- adsorbed SiH$_3$ on bare Rh(111), coverage 1.01 per nm², reacted: split into SiH (on Rh) and 2 × H (on Rh), 2 Si-H bonds opened: rev-vdW-DF2 d$_{min}$(Si_ads-Rh_surf) 2.29 Å